Heusler InCu₂Zr was studied in LDA, where its density of states within about 0.2 eV of the Fermi level equals 0.322 states/eV per atom and its mean Fermi velocity equals 7.025 10⁵ m/s. Within LDA, B2 LuAu is found to have a density of states within about 0.2 eV of the Fermi level of 0.469 states/eV per atom and a mean Fermi velocity of 7.280 10⁵ m/s. Within BLYP, A15 Mo3Al in Pm-3n (on the lattice of Mo3Ga) is found to have a density of states within about 0.2 eV of the Fermi level of 0.494 states/eV per atom. Within revPBE, Nb in Im-3m is found to have a density of states within about 0.2 eV of the Fermi level of 1.482 states/eV per atom and a mean Fermi velocity of 5.725 10⁵ m/s. Within WC+SOC, B2 AlRu in Pm-3m, #221 is found to have a density of states within about 0.2 eV of the Fermi level of 0.764 states/eV per atom and a mean Fermi velocity of 5.628 10⁵ m/s. Within PBEsol, rock-salt LaSb (remark: doubtful) is found to have a density of states within about 0.2 eV of the Fermi level of 0.156 states/eV per atom and a Drude plasma energy (mean over directions) of 1.622 eV. Within WC, C54 TiSi₂ in Fddd, #70 (-0.75% uniaxial strain along [010]) is found to have a density of states within about 0.2 eV of the Fermi level of 0.362 states/eV per atom. Within LDA, WMoSi₄ in Cmmm, #65 (remark: doubtful) is found to have a density of states within about 0.2 eV of the Fermi level of 0.086 states/eV per atom. hcp Ca in P6₃/mmc, #194 (started as hcp) was studied in PBEsol, where its density of states within about 0.2 eV of the Fermi level equals 1.241 states/eV per atom, its mean Fermi velocity equals 3.255 10⁵ m/s, its Drude plasma energy (mean over directions) equals 3.198 eV, its Drude plasma energy (in the basal plane) equals 2.869 eV, its Drude plasma energy (along c) equals 3.771 eV and its resistivity times mean free path, ρλ (mean over directions) equals 21.79 10⁻¹⁶ Ω m². AlB2-type ZrB2 in P6/mmm (at 10 GPa) was studied in PBEsol, where its density of states within about 0.2 eV of the Fermi level equals 0.095 states/eV per atom, its Drude plasma energy (mean over directions) equals 4.594 eV, its Drude plasma energy (in the basal plane) equals 4.673 eV, its resistivity times mean free path, ρλ (mean over directions) equals 22.01 10⁻¹⁶ Ω m², its resistivity times mean free path, ρλ (in the basal plane) equals 21.27 10⁻¹⁶ Ω m² and its resistivity times mean free path, ρλ (along c) equals 23.67 10⁻¹⁶ Ω m². A15 Nb₃Sb (-2.4% uniaxial strain along [001]) was studied in PBEsol (remark: doubtful), where its density of states within about 0.2 eV of the Fermi level equals 0.472 states/eV per atom. Within PBE, CuS in P6₃/mmc, #194 is found to have a density of states within about 0.2 eV of the Fermi level of 0.756 states/eV per atom and a mean Fermi velocity of 4.391 10⁵ m/s.